Calculated properties

Compound, Symmetry, Theory, Atomic volume [Å^3/atom]
CaOsF₆, "R-3m, no. 166", SevenNet-0 (machine-learned potential), 13.4